Simulation summary

Compound & Symmetry & Case & Theory & Remark & Result \\
\hline
CsCuTiSe3 & P21/m & - & BEEF-vdW & - & median photon energy of the optical transitions 2.486 eV \\
ZrRhZnIn & No. 216 & - & PBEsol & - & density of states within about 0.4 eV of the Fermi energy 0.424 states/eV per atom \\
BaSr$_2$CaSb$_2$O(100) slab & No. 107 & 9.9 Å thick & r2SCAN & - & ionization potential (IP) 2.55 eV \\
TaNbSi(110) slab & No. 69 & 8.8 Å thick & HISS+SOC & - & calculated electronic band gap 0.00 eV \\
LaGa$_2$Al$_4$(100) slab & No. 65 & 10.6 Å thick & HSE06 & - & E$_{vac}$ − E$_F$ 3.98 eV \\
HfTiMoSi$_6$ & No. 3 & neutral antisite Mo on the Hf sublattice, 36-atom host supercell & r2SCAN & - & density of states within about 0.4 eV of the Fermi energy 0.282 states/eV per atom \\
6H-Ba$_4$Ta$_2$O$_9$ & No. 176 & Ru substituting for Ta, 1/4 substitution & HSE06 & - & calculated E$_{gap}$ (HOMO-LUMO) 2.879 eV; total magnetic moment per cell 3 μB; max. atomic spin moment m$_s$ 1.715 μB \\
Al$_2$BP$_2$As & No. 119 & Ge substituting for B, 1/5 substitution & PBEsol & doubtful & total magnetic moment per cell 0.235 μB; max. atomic spin moment m$_s$ 0.028 μB \\
Nb$_2$Sn & No. 139 & neutral vacant Nb site, Nb-rich case, periodic cell with 27 atoms & r2SCAN+D3(BJ)-ATM+SOC & doubtful: it includes the strain energy of another functional's geometry & formation energy 2.37 eV \\
Y$_3$Fe$_4$Ga$_4$(001) slab & No. 217 & 3.6 Å thick & PBEsol & - & E$_{surf}$ 1.67 J/m2 \\
Ag$_3$SbTe$_4$ & No. 12 & Po substituting for Te (next to 4 Ag and 2 Sb), 1/12 substitution & r2SCAN & - & lattice parameter a 11.77 angstrom; cell length b 8.467 angstrom; unit-cell parameter c 4.360 angstrom; mean dopant–neighbour distance over the 6 closest atoms 3.062 angstrom; change in average atomic volume 0.916 % \\
PdCuAl$_2$ & No. 123 & neutral vacant Pd site, 32-atom simulation cell, with respect to the elemental phases & SevenNet-0 (machine-learned potential) & doubtful: it relaxed to a cell whose proportions differ from the given one's by over 8% & formation energy 1.66 eV \\
ordered Hf$_{0.75}$Ti$_{0.25}$Se$_2$ & No. 166 & - & HSE06+D3 & - & calculated lowest direct bandgap 0.718 eV \\
ordered PdIn$_{0.5}$Ga$_{0.5}$ & No. 123 & - & r2SCAN & - & formation energy -0.57 eV per atom \\
CdZnGeO$_4$ & No. 8 & N substituting for O (site 4 of 8), 12.5% N substitution & r2SCAN-L & - & total magnetic moment per cell 1 μB; max. atomic spin moment m$_s$ 0.466 μB \\
AuBi & Fm-3m & (110) surface, 10.3 Å film & HISS+SOC & - & calculated electronic band gap 0.00 eV \\
Sc$_2$Bi$_2$Sb$_2$Te$_9$ & No. 8 & isolated sheet, 2L & r2SCAN+D3(BJ) & - & cleavage energy 0.30 J/m2 \\
FeCo$_8$(100) slab & No. 139 & 11.1 Å thick & PBEsol & - & mean nearest-neighbour distance 2.384 angstrom; separation of the film's two opposite outermost atomic planes 9.617 angstrom; minimum nearest-neighbour distance 2.329 angstrom \\
PdPt$_2$Sb$_2$(11$\bar{2}$0) slab & No. 166 & 8.0 Å thick & r2SCAN & - & density of states within about 0.2 eV of the Fermi energy 0.485 states/eV per atom \\
MgZn3S2Se2 & R3m & neutral S vacancy (next to 4 Zn), 32-atom cell & HSE06 & - & calculated largest energy gap near the Fermi level 2.397 eV; calculated E$_{gap}$ (HOMO-LUMO) 2.397 eV \\
Mg$_2$Au$_3$Cu(010) slab & No. 65 & 20.2 Å thick & MS-B86bl & doubtful: it includes the strain energy of another functional's geometry & E$_{surf}$ 0.94 J/m2 \\
KNaTa2O6 & Fm-3m & - & HSE06 & - & calculated largest energy gap near the Fermi level 3.653 eV; calculated E$_{gap}$ (HOMO-LUMO) 3.653 eV \\
L12 TaCo$_3$ & - & Sb substituting for Co, 1/24 substitution & vdW-DF2 & - & density of states within about 0.4 eV of the Fermi energy 0.998 states/eV per atom \\
Nb$_{12}$MoAl$_3$ & No. 47 & neutral vacant Nb site (site 1 of 5), 32-atom host supercell & PBEsol & - & density of states within about 0.4 eV of the Fermi energy 1.045 states/eV per atom \\